Q: What does MS0 give for Ba3Hf3AsP5 (Cm)?
A: The calculated bandgap energy is 0.00 eV.

Task: estimate the BEEF-vdW result for the (001) surface of Cu4MnTe4 (I-42m) (11.8 Å film).
Answer: work function 4.77 eV

Q: What does MS0 give for BaSrSn2O4 (Pmm2)?
A: The formation energy per atom is -2.07 eV/atom.

Q: What does r2SCAN+D3(BJ)+SOC give for a substitutional Pd impurity at the Cu site in CuGaPt₂Sr (I4̄m2) (sublattice concentration 1/5)?
A: The N(E) within ~0.4 eV of EF is 0.426 states/eV per atom.

Task: estimate the B1WC result for a substitutional Se impurity at the Te site in MgTe₄Y₂ (I4₁/amd) (sublattice concentration 1/16).
Answer: calculated widest gap in the density of states around EF 1.360 eV and calculated electronic gap between occupied and empty levels 1.360 eV

Task: estimate the DFT (PBEsol) result for neutral Al on the Ru site (next to 6 Al and 3 U) in AlRuU (P6̄2m) (27-atom supercell, elemental reference states).
Answer: formation energy 1.49 eV

Q: What does BEEF-vdW give for the (1 0 0) facet of AsCaNNi (P4/nmm) (7.3 Å thick film)?
A: The work function is 3.44 eV.

Q: What does r2SCAN meta-GGA give for the (112̄0) facet of InLaPdPt (R3m) (6.9 Å thick film)?
A: The N(E) within ~0.2 eV of EF is 0.610 states/eV per atom.